Calculated properties

DFT (r2SCAN) predicts that Ge (Fd-3m) with Sn on 0.463% of the Ge sites (2.0×10²⁰ cm⁻³) (periodic array of neutral dopants, at the undoped r2SCAN lattice, site symmetry -43m) (remark: not checked against measurements) has an avg. NN bond length at the Sn atom of 2.590 Å, an off-centre displacement of tin of 0.00 Å and an average first-shell distance around the replaced atom in the undoped lattice of 2.458 Å.